{"compound": "BaAg₈Te₆", "space_group": "R3̄", "method": "r²SCAN+rVV10", "resistivity × MFP, worst axis [×10⁻¹⁶ Ω m²]": 156}
{"compound": "Ba3Cr2PuO9", "space_group": "P-3m1", "method": "r²SCAN+U", "enthalpy of formation [eV/atom]": -2.89}
{"compound": "LaAtBr₂", "space_group": "P2₁/m", "method": "r²SCAN shifted to the HSE06 gap+SOC", "photon energy hν at the 1 per micron onset of direct absorption [eV]": 2.92, "calculated excess of the optical onset over the energy gap [eV]": 0.11, "photon energy hν at the 10 per micron onset of direct absorption [eV]": 3.54, "α_dir(589 nm) [per μm]": 0.00, "η_max of an ideal 0.5 μm thick solar cell (direct transitions only) [%]": 5.6}
{"compound": "CsKMo₃O₁₀", "space_group": "P1̄", "method": "DFT-r2SCAN", "n-type DOS effective mass [m_0]": 14, "conduction band effective density of states Nc at 300 K [cm⁻³]": 1.4e+21, "spacing of the two lowest CBs [eV]": 0.00, "valence-band hole effective mass [m_0]": 17, "hole density-of-states effective mass [m_0]": 13, "effective valence band density of states (300 K) [cm⁻³]": 1.2e+21}